Simulation summary

formula & space group & system & functional & remark & result & experiment \\
\hline
AlIn$_5$P$_5$As & Pm, No. 6 & Hg dopant on an In site (Hg$_{\mathrm{In}}$) (site 1 of 5), site fraction 1/20 & HSE06 & - & calculated largest gap near E$_F$ 1.375 eV; calculated HOMO-LUMO gap 0.000 eV & - \\
Pd$_2$Co$_3$Fe & P3m1, No. 156 & - & PBEsol & without LO-TO splitting & highest optical phonon frequency at Γ 305 cm⁻¹ & - \\
GaNi$_3$Ca$_2$Si$_4$ & P-4m2, No. 115 & Hf dopant on a Ca site (Hf$_{\mathrm{Ca}}$), site fraction 1/8 & r2SCAN & - & lattice constant a 3.926 Å; c-axis lattice parameter 9.903 Å; mean distance between the dopant and its 16 nearest neighbours 3.039 Å; relative change in volume per atom -1.596 % & - \\
ordered Hg$_{0.6}$Zn$_{0.4}$Se$_{0.4}$Te$_{0.6}$ (010) & Cm, No. 8 & 8.7 Å thick & Stillinger-Weber (force field) & - & surface energy per unit area 0.54 J m-2 & - \\
Ni$_3$Co & R-3m, No. 166 & - & PBEsol+DMFT & - & largest local d moment surviving at long times in the paramagnet 0.983 Bohr magnetons; instantaneous d-shell moment (maximum over sites) 1.672 Bohr magnetons; m*/m$_{band}$ 2.325 & - \\
AlB$_2$As$_3$ (100) & I-4m2, No. 119 & 5.3 Å thick & r2SCAN & - & calculated band gap 0.00 eV & - \\
dhcp silver & - & substitutional Zr dopant (Zr$_{\mathrm{Ag}}$) (site 1 of 2), site fraction 1/36 & SG4 & - & DOS near E$_F$ (about ±0.4 eV) 0.332 states/eV per atom & - \\
Sc$_3$CAs (100) & Cmcm, No. 63 & 5.3 Å thick & PBEsol & - & DOS near E$_F$ (about ±0.2 eV) 0.892 states/eV per atom & - \\
CuPN2 & I-42d & V substituting for Cu, 1 in 8 & r²SCAN+D3(BJ) & - & net magnetic moment of the simulation cell (spin only) 4 Bohr magnetons; largest local spin magnetic moment μ$_{spin}$ 2.522 Bohr magnetons & - \\
ordered CaPd$_2$Ge$_{1.5}$Si$_{0.5}$ & P-4m2, No. 115 & neutral Si self-interstitial (Si$_{\mathrm{i}}$), 30-atom host supercell & HISS & - & DOS near E$_F$ (about ±0.4 eV) 0.338 states/eV per atom & - \\
L12 Rh$_3$Ta (111) & - & 8.9 Å thick & r2SCAN & - & WF 4.93 eV & - \\
Ga$_2$In$_4$PAs$_5$ & Pm, No. 6 & neutral In antisite on the Ga site (In$_{\mathrm{Ga}}$) (site 1 of 2), 24-atom host supercell & HSE06 & - & calculated largest gap near E$_F$ 0.777 eV; calculated HOMO-LUMO gap 0.777 eV & - \\
NbAu2Ag & R3m & (11-20) surface, 4.4 Å film & r2SCAN & - & mean NN distance 2.748 Å; film thickness measured between the outermost atomic centers 2.903 Å; shortest nearest-neighbor distance 2.503 Å & - \\
ordered Cd$_{0.25}$Zn$_{0.75}$Te (010) & Cm, No. 8 & 10.9 Å thick & r2SCAN & - & electron affinity 3.40 eV & - \\
TlCdSbCl6 & P312 & - & HSEsol & - & calculated band gap 3.73 eV & - \\
Bi$_2$Ca$_3$NaH (010) & Immm, No. 71 & 9.4 Å thick & r2SCAN & - & electron affinity 2.01 eV & - \\
Zn$_4$PtRhLa$_2$ & Amm2, No. 38 & neutral La monovacancy (V$_{\mathrm{La}}$) (17-fold site), 32-atom host supercell & HSE06 & - & DOS near E$_F$ (about ±0.4 eV) 0.417 states/eV per atom & - \\
Cu$_3$Ni$_4$Co & P3m1, No. 156 & - & AM05 & doubtful: it includes the strain energy of another functional's geometry & ΔE$_f$ 0.04 eV per atom & - \\
CaOBr & - & sheet & AM05 & - & valence band maximum below the vacuum level 7.40 eV & - \\
B19 RhMo (001) & - & 14.3 Å thick & PBEsol & - & DOS near E$_F$ (about ±0.2 eV) 0.867 states/eV per atom & - \\
Au$_2$MgCa (110) & P4/mmm, No. 123 & 9.7 Å thick & HISS+SOC & - & calculated band gap 0.00 eV & - \\
HfNb2Ga2 & P4/mbm & (100) surface, 14.0 Å film & vdW-DF-C09 & - & DOS near E$_F$ (about ±0.2 eV) 0.921 states/eV per atom & - \\
RhMg$_2$Sr (11-20) & R3m, No. 160 & 6.9 Å thick & r2SCAN & - & mean NN distance 2.739 Å; film thickness measured between the outermost atomic centers 5.481 Å; shortest nearest-neighbor distance 2.590 Å & - \\
LN-type zinc metatitanate & - & Ce dopant on a Ti site (Ce$_{\mathrm{Ti}}$), site fraction 1/8 & PBE0 & - & calculated largest gap near E$_F$ 5.023 eV; calculated HOMO-LUMO gap 5.023 eV & undoped ZnTiO3 (R-3): band gap 3.1 eV \\
MoHf$_2$N$_3$ & P-6m2, No. 187 & - & r²SCAN+SOC & - & DOS near E$_F$ (about ±0.4 eV) 0.516 states/eV per atom & - \\
IrZrP & P31m, No. 157 & Ni dopant on an Ir site (Ni$_{\mathrm{Ir}}$), site fraction 1/9 & PBEsol & - & substitutional energy -0.05 eV & - \\
CuKSe (11-20) & P6$_3$/mmc, No. 194 & 4.1 Å thick & PBEsol & - & valence band maximum below the vacuum level 3.63 eV & - \\
VSrSi$_2$O$_7$ & P2$_1$/m, No. 11 & Al dopant on a vanadium site (Al$_{\mathrm{V}}$), site fraction 1/4 & r2SCAN & - & net magnetic moment of the simulation cell (spin only) 2 Bohr magnetons; largest local spin magnetic moment μ$_{spin}$ 0.549 Bohr magnetons & - \\
silver selenate (001) & Fddd, No. 70 & 12.5 Å thick & PBEsol & - & electron affinity 5.76 eV & - \\
Hg$_3$S$_2$Te (010) & Cc, No. 9 & 13.0 Å thick & HSEsol & - & electron affinity 4.75 eV & - \\
SnMnAg$_2$S$_4$ & I-42m, No. 121 & Co dopant on an Ag site (Co$_{\mathrm{Ag}}$), site fraction 1/8 & HSE06 & doubtful: it includes the strain energy of another functional's geometry & substitutional energy -0.08 eV & - \\
MoHfN$_2$ (010) & Pnma, No. 62 & 6.0 Å thick & rev-vdW-DF2 & - & DOS near E$_F$ (about ±0.2 eV) 0.446 states/eV per atom & - \\